First-principles data

At the optB88-vdW//rev-vdW-DF2 level, RhF$_{6}$(ads) → RhF$_{5}$(ads) + F(ads) on Si-terminated RhSi(011), MnP structure with axes b < a < c, at an Cl precoverage of 7.6 nm⁻² (surface cell area 1.58 nm²) (remark: the same calculation in rev-vdW-DF2 missed its lab check on clean surfaces' barriers; the layer rearranges into a higher form than its reference, and a lower one may exist; an adsorbed state may be short-lived; it may split as it lands) shows an activation barrier from the adsorbed reactant of 0.22 eV.

At the transition-state theory on RPBE//r²SCAN+rVV10 level, the reaction O-H* + AlMe2(OiPr) → O-AlMe(OiPr)* + CH4 (first ligand exchange) on monoclinic ZrO$_{2}$($\bar{1}$11) with a hydroxylated surface: terminal OH 2.3 nm⁻², bridging OH 2.3 nm⁻², H$_{2}$O 2.3 nm⁻² (1.33 nm² surface cell) (remark: r2SCAN+rVV10 missed its lab check on barriers; other bonds change too) shows a log10 of the rate constant of crossing the barrier in s⁻¹ (from the adsorbed state, 100 °C) of 4.7, a log10 of the rate constant of crossing the barrier in s⁻¹ (from the adsorbed state, 200 °C) of 6.5, a log10 of the rate constant of crossing the barrier in s⁻¹ (from the adsorbed state, 300 °C) of 7.6 and a log10 of the rate constant of crossing the barrier in s⁻¹ (from the adsorbed state, 400 °C) of 8.4.

At the optB86b-vdW on r²SCAN geometries level, vacancy-mediated Re diffusion in Mo$_{3}$Al [Pm$\bar{3}$n] (on the Mo sublattice, in a pair with one Mo vacancy) (remark: not checked against measurements) shows a solute-vacancy binding energy (positive if they attract) of 0.15 eV.

According to HSE06, Au on Si's site next to interstitial F in diamond cubic Si [Fd-3m] (in its lowest form at each charge) (remark: the spin is unsure; it may have changed its form) has a change in formation energy at -2% biaxial strain in the (001) plane in the most favourable orientation (charge 0) of 186 meV and a change in formation energy at +2% biaxial strain in the (001) plane in the most favourable orientation (charge 0) of -310 meV.

At the harmonic transition-state theory on RPBE//rev-vdW-DF2 level, the elementary step CH$_{3}$N(CH$_{3}$)CH$_{2}$CH$_{2}$NCH$_{3}$* + * → CH$_{3}$N(CH$_{3}$)CH$_{2}$CHNCH$_{3}$* + H* on Ni$_{2}$Al$_{3}$(10$\bar{1}$1) with Al termination shows a log10 of the forward rate constant in s⁻¹ (200 °C) of 0.5, a log10 of the forward rate constant in s⁻¹ (300 °C) of 2.8, a log10 of the forward rate constant in s⁻¹ (400 °C) of 4.5 and a log10 of the backward rate constant in s⁻¹ (300 °C, per site at unit coverages) of -0.8.

At the PBEsol on rescaled r²SCAN geometries level, the Ar$_{i}$ defect in CoSi$_{2}$ (cobalt disilicide) [Fm$\bar{3}$m] (Ar replaces Co and the displaced Co goes off-lattice (lowest-energy site), 8 Si/1 Co neighbours, vs. Ar gas) (remark: not checked against measurements) shows a solution energy (without zero-point energy) of 7.14 eV and a solution energy (with zero-point energy from r2SCAN) of 7.18 eV.

At the r²SCAN+rVV10 level, the reaction Si-Si + HBr → Si-Br + H-Si of one molecule with one Si-Si bond in Si$_{40}$C$_{44}$H$_{60}$ model of a-SiC:H at 42 at% H (at one 2.31 Å bond picked as typical, with the attacked Si bonded to 1 H, 2 C and 1 Si, and the leaving Si to 2 C and 2 Si at angles of 103°, 113° and 114° to the bond, at the transition state) (remark: the glass is a bond-switching model; other bonds change too; the highest of 2 saddles) shows a Bader charge of the attacked Si of 2.45 e, a Bader charge of the leaving Si of 1.59 e, a Bader charge of the molecule's Br of -0.47 e and a Bader charge of the transferred H of -0.40 e.

At the rev-vdW-DF2 level, cyclo[C(CH$_{3}$)N(CH$_{3}$)SiHN(CH$_{3}$)]* → cyclo[C(CH$_{3}$)N(CH$_{3}$)SiN(CH$_{3}$)]* + H* on the Ni/Si-terminated NiSi(010) surface (axes b < a < c) (remark: not checked against measurements) shows a reaction energy (each species adsorbed separately) of 0.14 eV.

At the binary-encounter-Bethe (BEB) theory on G0W0 levels//ωB97X-D3(BJ) level, gaseous BMe2(OtBu) (name: (tert-butoxy)dimethylborane) (remark: not checked against measurements) shows an electron energy at the peak of the ionization cross section of 75 eV.

According to r²SCAN+rVV10//rev-vdW-DF2, an adlayer of cod on Rh(100) (1.16 nm² cell, cod: 1,5-cyclooctadiene) (remark: not checked against measurements; a forced packing, past saturation) has a mean adsorption energy per adsorbate (negative if bound) (4.3 per nm²) of -0.79 eV.

According to HISS, O_i point defect near the SiO$_{2}$-on-Si$_{3}$N$_{4}$ interface (3.0 Å from interface 1 in a-SiO$_{2}$, bonded to 2 Si for q = 0 and to 2 Si for q = -2) (remark: one site in one model; the defect moves or rebonds away from this site; not converged with the cell's size; its depth differs with its charge; the same calculation in HSE06 missed its lab check) has an effective correlation energy U (charge -1) of 0.24 eV.

According to PBEsol, wurtzite Al0.75Sc0.25N with Hf on 6.25% of the cation sites and compensating vacancies on 2.08% of the cation sites ((0001) film at -3% biaxial strain, one quasi-random Al32Sc12Hf3N48 cell, lowest unconstrained path found for polarization reversal in 48 formula units) (remark: not checked against measurements) has a switching barrier of 76.4 meV per formula unit.

At the r2SCAN level, an O atom (bonded to 2 In and 1 Ga; 2.39 Å from the defect) at interstitial H (charge -1; as H on metal; nearest metals In at 1.8 Å, Ga at 2.1 Å, In at 2.7 Å, In at 2.9 Å and In at 3.3 Å) in amorphous indium gallium oxide with an atomic In:Ga ratio of 3:1 (remark: such values missed their lab check; a learned potential made the glass; usually not the lowest form at this charge) shows a quadrupole coupling C_Q of ¹⁷O of 3.67 MHz and a field-gradient asymmetry η of 0.69.

According to LDA on r²SCAN+rVV10 geometries, a free-standing (111) slab of monoclinic (P21/c) ZrO$_{2}$ with 6 cation layers (clean, 1 Al-for-Zr substitution and 1 H interstitial per surface cell of 49 Å², dopants in the second cation layer) (remark: the same calculation in r2SCAN+rVV10 missed its lab check) has a segregation energy from the film's middle (negative if favorable) of -0.414 eV per Al.

At the r²SCAN+rVV10 level, SiH$_{2}$Cl$_{2}$ adsorbed on GaN(10$\bar{1}$0) carrying a single NH$_{2}$ on every top-layer Ga and a single H on every top-layer N (molecular adsorbate, areal density 1.01 nm⁻²) shows a shortest bond from adsorbate Si to surface N of 1.95 Å, a shortest hydrogen bond (N-H···Cl, from the surface's H to the acceptor) of 2.31 Å, a largest change in Si-Cl bond length on adsorption of 0.348 Å and a largest change in Si-H bond length on adsorption of 0.006 Å.

At the RPBE level, one adsorbed antimony atom at a step with a triangular microfacet (B type) on the (111) surface of iridium (remark: not checked against measurements) shows an adsorption energy at the step's foot, from the free atom (negative if bound) of -4.489 eV.